Simulation summary

compound, space group, system, functional, result
Nb2Cu3Al intermetallic, P63/mmc, "(10-10) surface plane, 4.3 Å film", HSE12s, maximum atom-resolved spin moment 0.748 μB
C3N2H4I, C2/m, "nanosheet, 2 layers", rVV10, EA 3.17 eV